Task: estimate the HSE06 hybrid DFT result for F-43m InAs(110) on I-42d CuInSe2(110) (remark: this method missed its lab check).
Answer: conduction offset (film less substrate) -0.22 eV

Q: What does HSE06 hybrid DFT give for F-43m InP(110) on F-43m GaSb(110) (remark: this method missed its lab check)?
A: The conduction offset (film less substrate) is -0.34 eV.